First-principles data

crystal, symmetry, system, method, remark, formation energy (EF = Eg/2) [eV], preferred defect charge q with the electron chemical potential at mid-gap [e]
ordered Mg0.5Zn0.5Se, P-4m2, "potassium in an interstitial position, ordered structure, atoms exchanged with the bulk elements", rev-vdW-DF2 with HSE06 band edges, a lower state may be missing; not checked against measurements, 0.82, 1